B2 CoFe, neutral Fe antisite on the Co site (Fe(Co)), 32-atom simulation cell, Fe-rich chemical potentials by DFT-LDA (remark: doubtful: it includes the strain energy of another functional's geometry) -> defect formation enthalpy ΔH_f 0.0 eV
Ba2Pt3Ga (Pmm2), neutral Ba-site vacancy (V(Ba)) (next to 4 Ga and 8 Pt), 24-atom simulation cell, with respect to the elemental phases by GGA-PBEsol -> defect formation enthalpy ΔH_f 3.7 eV
Sn6Sb2TeSe3 (P-1), neutral native Sb interstitial (Sb(i)), 36-atom simulation cell, with respect to the elemental phases by PET-OMat-S (machine-learned potential) -> defect formation enthalpy ΔH_f 1.1 eV
ScGa2AlN4 (P-4m2), neutral Sc vacancy, 32-atom cell, from the pure elements by GGA-PBEsol -> defect formation enthalpy ΔH_f 8.9 eV
TiAl3 (R-3m), neutral Ti vacancy, 36-atom cell, Ti-rich by r²SCAN -> defect formation enthalpy ΔH_f 2.5 eV
SrYPt2Ga2 (C2/m), neutral Pt vacancy, 24-atom cell, from the pure elements by OFR2 (remark: doubtful: it includes the strain energy of another functional's geometry) -> defect formation enthalpy ΔH_f 2.6 eV
Al4As3Sb (P3m1), neutral Al antisite on the As site (Al(As)) (site 4 of 6), 64-atom simulation cell, with respect to the elemental phases by optB88-vdW (remark: doubtful: it includes the strain energy of another functional's geometry) -> defect formation enthalpy ΔH_f 3.0 eV
MnAgZn (P4/nmm), neutral Zn-site vacancy (V(Zn)), 24-atom simulation cell, with respect to the elemental phases by r²SCAN (remark: doubtful: the cells may be in different spin or electronic states, so their differences needn't come from the stated change) -> defect formation enthalpy ΔH_f -2.5 eV
La2Rh4Ge3Si (P-4m2), neutral Ge vacancy (4-fold site), 40-atom cell, from the pure elements by PET-MAD-S 1.6 (machine-learned potential) -> defect formation enthalpy ΔH_f 1.4 eV
Y2Pd6B (Fm-3m), neutral Pd antisite on the Y site (Pd(Y)), 36-atom simulation cell, with respect to the elemental phases by HSE (remark: doubtful: it includes the strain energy of another functional's geometry) -> defect formation enthalpy ΔH_f 2.1 eV
Ga2Al2PAs3 (Fmm2), neutral As interstitial, 40-atom cell, from the pure elements by r2SCAN+rVV10 -> defect formation enthalpy ΔH_f 4.0 eV
W2MoS4Te2, neutral Mo antisite on the Te site (Mo(Te)) (next to 1 Mo and 2 W) in a sheet, 27-atom simulation cell, with respect to the elemental phases by SCAN (remark: doubtful: it includes the strain energy of another functional's geometry) -> defect formation enthalpy ΔH_f 4.1 eV
Cd4SSe3 (C2/m), neutral S-site vacancy (V(S)), 32-atom simulation cell, with respect to the elemental phases by r²SCAN -> defect formation enthalpy ΔH_f 2.4 eV
Ti3MoNi2 (P4/mmm), neutral Ti-site vacancy (V(Ti)) (next to 8 Ni and 6 Ti), 24-atom simulation cell, with respect to the elemental phases by MACE-MPA-0 (machine-learned potential) -> defect formation enthalpy ΔH_f 2.1 eV
Ti4AuSiN2 (P-6m2), neutral N-on-Si antisite, 32-atom cell, from the pure elements by PET-OMat-S (machine-learned potential) -> defect formation enthalpy ΔH_f 1.4 eV
MgY3Cu8 (Cm), neutral Cu-site vacancy (V(Cu)) (site 4 of 4), 36-atom simulation cell, with respect to the elemental phases by r²SCAN -> defect formation enthalpy ΔH_f 1.3 eV
tI32-BaGe3, neutral C interstitial defect (C(i)), 32-atom simulation cell, with respect to the elemental phases by SG4 (remark: doubtful: it includes the strain energy of another functional's geometry) -> defect formation enthalpy ΔH_f 2.3 eV
YScPd2 (Fm-3m), neutral Sc-site vacancy (V(Sc)), 32-atom simulation cell, with respect to the elemental phases by PET-OMat-S (machine-learned potential) -> defect formation enthalpy ΔH_f 1.5 eV
V15Al (Pm-3m), neutral vanadium-site vacancy (v(V)) (site 2 of 4), 32-atom simulation cell, V-rich chemical potentials by GGA-PBEsol -> defect formation enthalpy ΔH_f 2.3 eV
magnesium orthosilicate (I-42d), neutral O-site vacancy (V(O)), 56-atom simulation cell, with respect to the elemental phases by PBEsol+D3(BJ) (remark: doubtful: it includes the strain energy of another functional's geometry) -> defect formation enthalpy ΔH_f 6.2 eV
Hf2SnS5Se, neutral Se antisite on the S site (Se(S)) (site 2 of 5) in a sheet, 27-atom simulation cell, with respect to the elemental phases by HSE -> defect formation enthalpy ΔH_f 0.1 eV
Sc6Sb2P (P-62m), neutral native Sc interstitial (Sc(i)), 27-atom simulation cell, with respect to the elemental phases by WC (remark: doubtful: it includes the strain energy of another functional's geometry) -> defect formation enthalpy ΔH_f 2.8 eV
Ca2RuRh3Si4 (P-4m2), neutral Ru interstitial, 30-atom cell, from the pure elements by r²SCAN -> defect formation enthalpy ΔH_f 1.8 eV
InGa2PAs2 (Cm), neutral P-on-As antisite (next to 3 Ga and 1 In), 36-atom cell, from the pure elements by DFT-LDA (remark: doubtful: it includes the strain energy of another functional's geometry) -> defect formation enthalpy ΔH_f 0.0 eV